First-principles data

## β-Ga2O3 [C2/m], Zr-vacancy pair (Zr(Ga)–v(O)), on the Ga site with 6 O neighbours at a mean 2.00 Å and the O site with 3 Ga neighbours at a mean 1.87 Å, net spin 1 μB at charge +2 and 0 μB at charge +1, in a metastable form at charge +2
DFT-r2SCAN results
remark: one charge is never the lowest (negative U); the pair isn't bound at some charges; from an extrapolated curve; such values missed their lab check
E_rel (q = +2, from the q = +1 geometry): 1.12 eV
HR factor, q = +2, starting at the q = +1 geometry: 41

## beta-Si3N4 [P63/m], Al on Si's site next to Si on N's site, on the N site with 3 Si neighbours at a mean 1.73 Å, net spin 1 μB at charge +3 and 0 μB at charge +2, in a metastable form at charge +2
DD-r2SCAN results
remark: one charge is never the lowest (negative U); such values missed their lab check
E_rel (q = +3, from the q = +2 geometry): 1.20 eV
HR factor, q = +3, starting at the q = +2 geometry: 20
energy of the effective phonon mode at charge +3, 1D configuration coordinate for the +3/+2 transition: 53 meV
E_rel (q = +2, from the q = +3 geometry): 1.32 eV
HR factor, q = +2, starting at the q = +3 geometry: 25
energy of the effective phonon mode at charge +2, 1D configuration coordinate for the +3/+2 transition: 47 meV

## cadmium telluride (CdTe), Cd vacancy defect, net spin 0 μB at charge 0 and 1 μB at charge -1
HISS results
remark: one charge is never the lowest (negative U); such values missed their lab check
E_rel (q = -1, from the q = 0 geometry): 1.57 eV

## ZrSiO4 [I4_1/amd], La replacing Zr, net spin 2 μB at charge +1 and 1 μB at charge 0
DFT-HSE06 results
remark: from an extrapolated curve; such values missed their lab check
E_rel (q = +1, from the q = 0 geometry): 0.78 eV
HR factor, q = +1, starting at the q = 0 geometry: 18

## wurtzite BeO, B replacing Be, net spin 1 μB at charge 0 and 0 μB at charge -1
DFT-r2SCAN results
remark: one charge is never the lowest (negative U); such values missed their lab check
E_rel (q = 0, from the q = -1 geometry): 2.50 eV
HR factor, q = 0, starting at the q = -1 geometry: 28
energy of the effective phonon mode at charge 0, 1D configuration coordinate for the 0/-1 transition: 83 meV
E_rel (q = -1, from the q = 0 geometry): 2.45 eV
HR factor, q = -1, starting at the q = 0 geometry: 24
energy of the effective phonon mode at charge -1, 1D configuration coordinate for the 0/-1 transition: 98 meV

## zinc oxide (ZnO), N-H pair (N(O)–H(i)), net spin 1 μB at charge +1 and 0 μB at charge 0, in a metastable form at charge +1
DD-r2SCAN results
remark: from an extrapolated curve; such values missed their lab check
E_rel (q = +1, from the q = 0 geometry): 0.92 eV

## m-HfO2, Mg-vacancy pair (Mg(Hf)–v(O)), on the O site with 3 Hf neighbours at a mean 2.08 Å, net spin 1 μB at charge -1 and 0 μB at charge -2, in a metastable form at charge -2
DFT-r2SCAN results
remark: such values missed their lab check
E_rel (q = -1, from the q = -2 geometry): 0.96 eV
HR factor, q = -1, starting at the q = -2 geometry: 28
energy of the effective phonon mode at charge -1, 1D configuration coordinate for the -1/-2 transition: 27 meV
E_rel (q = -2, from the q = -1 geometry): 0.82 eV
HR factor, q = -2, starting at the q = -1 geometry: 24
energy of the effective phonon mode at charge -2, 1D configuration coordinate for the -1/-2 transition: 25 meV

## bixbyite In2O3 [Ia-3], H-O pair (H(i)–O(i)), net spin 0 μB at charge +1 and 1 μB at charge 0, in a metastable form at charge +1
DD-r2SCAN results
remark: a lower electronic state was found; one charge is never the lowest (negative U); such values missed their lab check
E_rel (q = +1, from the q = 0 geometry): 2.78 eV

## zinc-blende ZnS [F-43m], S antisite on the Zn site, net spin 1 μB at charge +1 and 0 μB at charge 0
DD-r2SCAN results
remark: such values missed their lab check
E_rel (q = +1, from the q = 0 geometry): 0.52 eV
HR factor, q = +1, starting at the q = 0 geometry: 32
energy of the effective phonon mode at charge +1, 1D configuration coordinate for the +1/0 transition: 15 meV
E_rel (q = 0, from the q = +1 geometry): 0.61 eV
HR factor, q = 0, starting at the q = +1 geometry: 25
energy of the effective phonon mode at charge 0, 1D configuration coordinate for the +1/0 transition: 22 meV

## rutile TiO2, Co replacing Ti, net spin 4 μB at charge -1 and 3 μB at charge -2
DFT-r2SCAN results
remark: the spin is unsure; a lower electronic state was found; depends on the cell's size; such values missed their lab check
E_rel (q = -1, from the q = -2 geometry): 0.60 eV
HR factor, q = -1, starting at the q = -2 geometry: 9.2
energy of the effective phonon mode at charge -1, 1D configuration coordinate for the -1/-2 transition: 53 meV
E_rel (q = -2, from the q = -1 geometry): 0.58 eV
HR factor, q = -2, starting at the q = -1 geometry: 8.9
energy of the effective phonon mode at charge -2, 1D configuration coordinate for the -1/-2 transition: 53 meV

## indium phosphide (InP), Ru replacing In, net spin 1 μB at charge 0 and 2 μB at charge -1
DFT-r2SCAN results
remark: one charge would lose its carrier to a band; such values missed their lab check
E_rel (q = 0, from the q = -1 geometry): 0.16 eV
HR factor, q = 0, starting at the q = -1 geometry: 11
energy of the effective phonon mode at charge 0, 1D configuration coordinate for the 0/-1 transition: 13 meV
E_rel (q = -1, from the q = 0 geometry): 0.16 eV
HR factor, q = -1, starting at the q = 0 geometry: 10
energy of the effective phonon mode at charge -1, 1D configuration coordinate for the 0/-1 transition: 13 meV

## 4H-SiC, vanadium replacing Si complexed with a C vacancy defect, on the hexagonal site of C and the hexagonal site of Si, net spin 2 μB at charge +1 and 1 μB at charge 0
DFT-r2SCAN results
remark: the spin is unsure; such values missed their lab check
E_rel (q = +1, from the q = 0 geometry): 0.46 eV
HR factor, q = +1, starting at the q = 0 geometry: 9.9
energy of the effective phonon mode at charge +1, 1D configuration coordinate for the +1/0 transition: 41 meV
E_rel (q = 0, from the q = +1 geometry): 0.46 eV
HR factor, q = 0, starting at the q = +1 geometry: 9.4
energy of the effective phonon mode at charge 0, 1D configuration coordinate for the +1/0 transition: 43 meV

## BN [F-43m], Mn on B's site, net spin 4 μB at charge 0 and 5 μB at charge -1
DFT-HSE06 results
remark: such values missed their lab check
E_rel (q = 0, from the q = -1 geometry): 0.55 eV
HR factor, q = 0, starting at the q = -1 geometry: 5.3
energy of the effective phonon mode at charge 0, 1D configuration coordinate for the 0/-1 transition: 91 meV
E_rel (q = -1, from the q = 0 geometry): 0.59 eV
HR factor, q = -1, starting at the q = 0 geometry: 5.5
energy of the effective phonon mode at charge -1, 1D configuration coordinate for the 0/-1 transition: 95 meV

## α-quartz SiO2 [P3221], B on Si's site next to interstitial Cu, net spin 1 μB at charge -1 and 0 μB at charge -2, in a metastable form at charge -1
DD-r2SCAN results
remark: it has rearranged away from the named sites; one charge is never the lowest (negative U); such values missed their lab check
E_rel (q = -1, from the q = -2 geometry): 1.21 eV
HR factor, q = -1, starting at the q = -2 geometry: 44
energy of the effective phonon mode at charge -1, 1D configuration coordinate for the -1/-2 transition: 21 meV
E_rel (q = -2, from the q = -1 geometry): 1.15 eV
HR factor, q = -2, starting at the q = -1 geometry: 42
energy of the effective phonon mode at charge -2, 1D configuration coordinate for the -1/-2 transition: 21 meV

## monoclinic ZrO2, Sn replacing Zr, net spin 0 μB at charge 0 and 1 μB at charge -1
DFT-r2SCAN results
remark: one charge is never the lowest (negative U); from an extrapolated curve; such values missed their lab check
E_rel (q = -1, from the q = 0 geometry): 0.75 eV
HR factor, q = -1, starting at the q = 0 geometry: 16

## cubic Y2O3 [Ia-3], Zn on Y's site, on the Y site with 6 O neighbours at a mean 2.28 Å, net spin 2 μB at charge +1 and 1 μB at charge 0
DFT-HSE06 results
remark: the same atoms are lower as another defect; such values missed their lab check
E_rel (q = +1, from the q = 0 geometry): 0.97 eV
HR factor, q = +1, starting at the q = 0 geometry: 27
energy of the effective phonon mode at charge +1, 1D configuration coordinate for the +1/0 transition: 30 meV
E_rel (q = 0, from the q = +1 geometry): 1.20 eV
HR factor, q = 0, starting at the q = +1 geometry: 31
energy of the effective phonon mode at charge 0, 1D configuration coordinate for the +1/0 transition: 33 meV

## wurtzite AlN [P63mc], K on Al's site, net spin 0 μB at charge 0 and 1 μB at charge -1
DFT-HSE06 results
remark: the spin is unsure; may be a broken-symmetry spin state; such values missed their lab check
E_rel (q = 0, from the q = -1 geometry): 0.76 eV
HR factor, q = 0, starting at the q = -1 geometry: 16
energy of the effective phonon mode at charge 0, 1D configuration coordinate for the 0/-1 transition: 39 meV
E_rel (q = -1, from the q = 0 geometry): 0.78 eV
HR factor, q = -1, starting at the q = 0 geometry: 16
energy of the effective phonon mode at charge -1, 1D configuration coordinate for the 0/-1 transition: 41 meV

## gallium nitride (GaN), P-Ga pair (P(N)–Ga(i)), net spin 0 μB at charge +3 and 1 μB at charge +2, in a metastable form at charge +2
DFT-r2SCAN results
remark: one charge is never the lowest (negative U); from an extrapolated curve; such values missed their lab check
E_rel (q = +2, from the q = +3 geometry): 0.54 eV
HR factor, q = +2, starting at the q = +3 geometry: 14

## cubic diamond (C), W at a substitutional site, net spin 1 μB at charge +1 and 2 μB at charge 0
DD-r2SCAN results
remark: such values missed their lab check
E_rel (q = +1, from the q = 0 geometry): 0.07 eV
HR factor, q = +1, starting at the q = 0 geometry: 0.93
energy of the effective phonon mode at charge +1, 1D configuration coordinate for the +1/0 transition: 71 meV
E_rel (q = 0, from the q = +1 geometry): 0.08 eV
HR factor, q = 0, starting at the q = +1 geometry: 1.0
energy of the effective phonon mode at charge 0, 1D configuration coordinate for the +1/0 transition: 80 meV

## zinc-blende SiGe [F-43m], P-vacancy pair (P(Si)–v(Si)), an ordered alloy, net spin 0 μB at charge +1 and 1 μB at charge 0
HISS results
remark: the same atoms are lower as another defect; the spin is unsure; a lower electronic state was found; such values missed their lab check
E_rel (q = +1, from the q = 0 geometry): 0.17 eV
HR factor, q = +1, starting at the q = 0 geometry: 18
energy of the effective phonon mode at charge +1, 1D configuration coordinate for the +1/0 transition: 10 meV
E_rel (q = 0, from the q = +1 geometry): 0.22 eV
HR factor, q = 0, starting at the q = +1 geometry: 20
energy of the effective phonon mode at charge 0, 1D configuration coordinate for the +1/0 transition: 11 meV

## MgO [Fm-3m], Re on Mg's site, net spin 2 μB at charge +1 and 1 μB at charge 0
HISS results
remark: such values missed their lab check
E_rel (q = +1, from the q = 0 geometry): 1.27 eV
HR factor, q = +1, starting at the q = 0 geometry: 15
energy of the effective phonon mode at charge +1, 1D configuration coordinate for the +1/0 transition: 79 meV
E_rel (q = 0, from the q = +1 geometry): 1.28 eV
HR factor, q = 0, starting at the q = +1 geometry: 16
energy of the effective phonon mode at charge 0, 1D configuration coordinate for the +1/0 transition: 78 meV

## corundum (Al2O3), Ga-H pair (Ga(Al)–H(i)), net spin 0 μB at charge -1 and 1 μB at charge -2
HISS results
remark: such values missed their lab check
E_rel (q = -1, from the q = -2 geometry): 1.83 eV
HR factor, q = -1, starting at the q = -2 geometry: 32
energy of the effective phonon mode at charge -1, 1D configuration coordinate for the -1/-2 transition: 51 meV
energy of the effective phonon mode at charge -2, 1D configuration coordinate for the -1/-2 transition: 49 meV
full width at half maximum of the emission band at 0 K for hole capture at charge -2: 0.75 eV

## rutile SnO2 [P4_2/mnm], Mn replacing Sn, net spin 4 μB at charge +1 and 3 μB at charge 0
HISS results
remark: such values missed their lab check
E_rel (q = +1, from the q = 0 geometry): 1.24 eV
HR factor, q = +1, starting at the q = 0 geometry: 36
energy of the effective phonon mode at charge +1, 1D configuration coordinate for the +1/0 transition: 29 meV
E_rel (q = 0, from the q = +1 geometry): 1.32 eV
HR factor, q = 0, starting at the q = +1 geometry: 36
energy of the effective phonon mode at charge 0, 1D configuration coordinate for the +1/0 transition: 32 meV

## gallium phosphide (GaP), Ga antisite on the P site, net spin 2 μB at charge 0 and 1 μB at charge -1
DFT-HSE06 results
remark: the spin is unsure; such values missed their lab check
E_rel (q = 0, from the q = -1 geometry): 0.26 eV
HR factor, q = 0, starting at the q = -1 geometry: 13
energy of the effective phonon mode at charge 0, 1D configuration coordinate for the 0/-1 transition: 19 meV
E_rel (q = -1, from the q = 0 geometry): 0.29 eV
HR factor, q = -1, starting at the q = 0 geometry: 13
energy of the effective phonon mode at charge -1, 1D configuration coordinate for the 0/-1 transition: 22 meV